With r2SCAN, we obtain for ordered Si0.5Sn0.5 [#82] a B_0 of 64 GPa.
Calculations on K2GeBr6 [#87] with PBEsol yield a volume of 30.1 Å3/atom.